Task: estimate the DD-RSH-CAM result for W-site Pd in 2H-WSe₂.
Answer: d_min(Pd–Se), q = +1 2.42 Å, off-center displacement of Pd (charge state +1) 0.53 Å, d_min(Pd–Se), q = 0 2.41 Å, off-center displacement of Pd (charge state 0) 0.58 Å, d_min(Pd–Se), q = -1 2.41 Å and off-center displacement of Pd (charge state -1) 0.61 Å

Q: What does transition-state theory with Eckart tunneling on ωB97M-V//ωB97X-D3(BJ) give for the ligand-exchange pathway from Al(C₂H₅)₃ + SiH₂Cl₂ to Al(C₂H₅)₂Cl + SiH₂ClCH₂CH₃ in the gas phase (remark: not checked against measurements)?
A: The log₁₀ of the second-order rate constant (cm³ molecule⁻¹ s⁻¹) in the infinite-pressure limit at 100 °C is -22.9, the log₁₀ of the second-order rate constant (cm³ molecule⁻¹ s⁻¹) in the infinite-pressure limit at 200 °C is -21.4, the log₁₀ of the second-order rate constant (cm³ molecule⁻¹ s⁻¹) in the infinite-pressure limit at 300 °C is -20.3 and the log₁₀ of the second-order rate constant (cm³ molecule⁻¹ s⁻¹) in the infinite-pressure limit at 400 °C is -19.6.

Task: estimate the r2SCAN result for an In atom (bonded to 6 O at 2.08 to 2.44 Å) in amorphous mixed oxide of indium, gallium and zinc in the atomic proportions 4:1:1 (no defects, quench #4) (remark: such values missed their lab check, which had only other elements; a learned potential made the glass; the sign means little, as η is near 1).
Answer: quadrupole coupling constant C_Q of ¹¹⁵In 188 MHz and asymmetry ηQ of the quadrupole coupling tensor 0.96

Task: estimate the rev-vdW-DF2 result for Al in place of one Cu atom 3.5 Å below the Al-terminated θ-CuAl2(001) surface.
Answer: height of the aluminum atom over the uppermost atoms of the pristine surface -3.42 Å, off-center displacement of Al 0.05 Å, nearest-neighbor Al–Cu distance 2.41 Å, distance d(Al–Al) to the nearest Al 2.67 Å, Bader charge of the aluminum atom 0.03 e and maximum displacement of the host atoms 0.14 Å

Task: estimate the r2SCAN with semicore states result for an O atom (bonded to 2 Ga and 1 Zn at 1.85 to 2.02 Å) in amorphous mixed oxide of indium, gallium and zinc in the atomic proportions 2:2:1 (no defects, quench #4) (remark: such values missed their lab check; a learned potential made the glass).
Answer: C_Q(¹⁷O) 4.08 MHz

Q: What does r2SCAN give for an In atom (neighbours O at 2.05, 2.12, 2.22 and 2.34 Å; nearest metal In at 3.24 Å; 3.77 Å from the defect) with the most spin in its sphere at an O vacancy holding one H (charge 0; as H on metal; the missing O was bonded to 3 In and 1 Zn; nearest metals Zn at 2.1 Å, In at 2.1 Å, In at 2.2 Å, In at 2.4 Å and In at 3.4 Å) in amorphous In-Zn-O with In:Zn = 5:1 (remark: a learned potential made the glass; it may ionize in a larger cell; this form is never the stable one in HSE06)?
A: The atomic s spin population ρs in the PAW sphere is 0.133 electrons, the p-projected spin density integrated over the atomic PAW sphere is 0.087 electrons and the net spin of d character in the atom's projector augmented-wave sphere is 0.000 electrons.

Task: estimate the PBEsol result for Mg and Si co-doped wurtzite GaN (25% and 25% of cation sites, respectively) (zero stress, one Ga₂₄Mg₁₂Si₁₂N₄₈ special quasirandom structure (SQS)) (remark: not checked against measurements).
Answer: k_t² 3.6 %

Q: What does transition-state theory on r2SCAN+rVV10 give for an isolated Ru adatom on 2 ML of pseudomorphic Pt on Ir(111) (remark: not checked against measurements; the added element's arrangement is assumed)?
A: The hop frequency per pathway in the easiest direction at 25 °C is 3.1e+09 s⁻¹, the hop frequency per pathway in the easiest direction at 100 °C is 1.2e+10 s⁻¹ and the hop frequency per pathway in the easiest direction at 250 °C is 5.4e+10 s⁻¹.

Task: estimate the r2SCAN result for an In atom (with a share of the trapped electrons; neighbours O at 2.11, 2.16, 2.20 and 2.42 Å; nearest metal In at 2.92 Å; 1.77 Å from the defect) at an O vacancy (charge 0; the missing O was bonded to 3 In and 1 Zn; nearest metals In at 1.7 Å, In at 1.8 Å, In at 2.7 Å, Zn at 2.7 Å and In at 3.6 Å) in amorphous In-Ga-Zn oxide (In:Ga:Zn = 5:1:3) (remark: such values missed their lab check, which had only other elements; a learned potential made the glass; the sign means little, as η is near 1).
Answer: quadrupole coupling constant C_Q of ¹¹⁵In 188 MHz and asymmetry ηQ of the quadrupole coupling tensor 0.90

Task: estimate the B2GP-PLYP-D3(BJ)//ωB97X-D3(BJ) result for the gas-phase dissociative ionization e⁻ + Ga(NMe2)3 → Ga(NMe2)2 + NMe2⁺ + 2 e⁻ (remark: not checked against measurements; a ground state's spin is unsure; the ion is taken intact, though it has a lower isomer).
Answer: thermochemical threshold Eth(0 K) 12.02 eV

Q: What does r2SCAN give for Zn at the coincidence interface of Ru(0001) with Al-terminated α-Al2O3(0001) (solute coverage 1 atom per 0.76 nm², 3:1 coincidence cell, 30° rotation, Al₂O₃ strained -1.6% and -1.6%) (remark: not checked against measurements; an idealized interface, with no sites tried inside the Al2O3; the cell's two interfaces act on each other across the thin layer)?
A: The ΔE_seg (free surface) for a solute moving from a bulk Ru substitutional site onto the Ru fracture surface, negative if bound is -1.35 eV.

Q: What does harmonic transition-state theory on optB88-vdW//rev-vdW-DF2 give for the reaction IrCl(CO)3* + AlI2* → Ir(CO)3* + AlClI2* on Al/Ir-terminated IrAl(110) (remark: the same calculation in rev-vdW-DF2 missed its lab check on barriers; only an estimate, as no saddle converged)?
A: The lg(kf/s⁻¹) at 200 °C, site-normalised, unit coverages is 13.0, the lg(kf/s⁻¹) at 300 °C, site-normalised, unit coverages is 13.1, the lg(kf/s⁻¹) at 400 °C, site-normalised, unit coverages is 13.1 and the log10 of the reverse rate constant in s⁻¹ at 300 °C, per site at unit coverages is -0.1.

Task: estimate the HSE06 ΔSCF on r2SCAN geometries result for an O atom (neighbours Ga at 1.89 Å (which has 4 O), In at 2.05 Å (4 O), In at 2.10 Å (5 O); 2.53 Å from the defect) at an O vacancy (charge +2; the missing O was bonded to 3 In and 1 Ga; nearest metals In at 2.2 Å, Ga at 2.3 Å, In at 2.5 Å, In at 2.6 Å and Ga at 3.8 Å) in amorphous In-Ga oxide (In:Ga = 1:1) (remark: not checked against measurements; a learned potential made the glass; without the cell's charged background, about 0.2 eV higher per unit of positive charge).
Answer: ΔEB(O 1s) with respect to the pristine-film O average 0.98 eV

Task: estimate the ωB97M-V//ωB97X-D3(BJ) result for gaseous triaz (name: the neutral radical of the 1,3-diisopropyltriazenido ligand) (remark: not checked against measurements).
Answer: IE_v 8.14 eV, vertical electron affinity 1.26 eV and vertical electron detachment energy of the anion 2.26 eV

Q: What does transition-state theory on ωB97M-V//r2SCAN+rVV10 give for tetrakis(dimethylamido)hafnium adsorbed on a full inhibitor layer of trimethoxy(phenyl)silane (bound by SiPh(OMe)3 + H* → SiC8H11O2* + CH4O; 2.1 per nm²), less one molecule per cell, on amorphous SiO₂ film surface with an areal OH density of 4.1/nm² (1.45 nm² surface unit cell, gas-phase pressure of 10 Pa) (remark: not checked against measurements; one patch of a glass that a learned potential made; the reference layer relaxed to a lower form; the slab has a lower form; with estimated vibrations)?
A: The log10(equilibrium coverage) of the molecularly adsorbed species at 250 °C, as a fraction of sites and with reactions neglected is -5.4.

Task: estimate the ωB97M-V//ωB97X-D3(BJ) result for the gas-phase dissociative ionization e⁻ + Nb(OEt) → Nb⁺ + OEt + 2 e⁻ (remark: not checked against measurements; unsure, as CCSD(T) disagrees; an atom's spin-orbit lowering may be too small; a structure keeps a stray imaginary mode).
Answer: thermochemical threshold Eth(0 K) 10.70 eV